Computed values

[DFT-r2SCAN] amorphous In-Zn oxide (In:Zn = 1:1), O atom (bonded to 4 In at 2.12 to 2.45 Å), defect-free, quenched sample 5 (remark: such values missed their lab check; a learned potential made the glass): ¹⁷O NMR quadrupolar coupling parameter C_Q = -1.54 MHz, electric field gradient asymmetry parameter = 0.60